Crystal	Case	Method	Remark	Result
formation of Mo* and I* from MoI* on the Mo(110) surface with Si preadsorbed at an areal density of 14.3 nm⁻²	A = 1.12 nm²	harmonic transition-state theory on optB88-vdW//rev-vdW-DF2	the same calculation in rev-vdW-DF2 missed its lab check on clean surfaces' barriers; the surface itself rearranges; an adsorbed state may be short-lived; the layer rearranges into a higher form than its reference, and a lower one may exist	log10 of the forward rate constant in s⁻¹ at 200 °C 9.7; log10 of the forward rate constant in s⁻¹ at 300 °C 10.3; log10 of the forward rate constant in s⁻¹ at 400 °C 10.8
decomposition step of surface-bound cyclic CH(O)CH2CH2CHCHCH2CH2CH to cyclic CCH2CH2CH(O)CHCH2CH2CH plus adsorbed H on Rh(211)	-	harmonic transition-state theory on r²SCAN+rVV10//rev-vdW-DF2	the same calculation in rev-vdW-DF2 missed its lab check on barriers; the slab's lower magnetic state isn't used	log10 of the forward rate constant in s⁻¹ at 200 °C 9.0; log10 of the forward rate constant in s⁻¹ at 300 °C 9.6; log10 of the forward rate constant in s⁻¹ at 400 °C 10.1; log10 of the reverse rate constant in s⁻¹ at 300 °C, per site at unit coverages 6.8
reaction Ru(MeCp)* + O* → Ru* + cyclo[C(CH3)(O)CHCHCHCH]* on Ru(0001)	-	harmonic transition-state theory on optB88-vdW//rev-vdW-DF2	the same calculation in rev-vdW-DF2 missed its lab check on barriers; only an estimate, as no saddle converged	log10 of the forward reaction rate per site in s⁻¹ at unit coverages and 200 °C -7.0; log10 of the forward reaction rate per site in s⁻¹ at unit coverages and 300 °C -3.8; log10 of the forward reaction rate per site in s⁻¹ at unit coverages and 400 °C -1.6; log10 of the reverse rate constant in s⁻¹ at 300 °C, per site at unit coverages 10.9
the reaction CHCCCH2CHC* → CCHCH2CC* + CH* on Ir(111)	-	harmonic transition-state theory on RPBE//rev-vdW-DF2	-	log10 of the forward rate constant in s⁻¹ at 200 °C 0.4; log10 of the forward rate constant in s⁻¹ at 300 °C 2.6; log10 of the forward rate constant in s⁻¹ at 400 °C 4.2; log10 of the reverse rate constant in s⁻¹ at 300 °C, per site at unit coverages 0.7